{"formula": "Ge2Pb3C3Sn2", "sg": "P3m1", "xc": "MS2", "electronic density of states near the Fermi level (within about 0.2 eV) [states/eV per atom]": 0.456}
{"formula": "PdNiSi2", "sg": "Pmm2", "case": "under uniaxial strain of -2.25% in the [001] direction", "xc": "PET-OMat-S (machine-learned potential)", "atomic volume [Å³ per atom]": 13}